Hg₃PuS₂Cl₆ (C2/m)
functional: r2SCAN+rVV10
electron effective mass along a direction 3° from [100]: 29 m₀